First-principles data

vanadium aluminum carbide (VAlC2) (P3m1) by LAK => electronic DOS in a window of about ±0.2 eV centered on the Fermi energy 0.261 states/eV per atom, ⟨vF⟩ 3.665 10⁵ m/s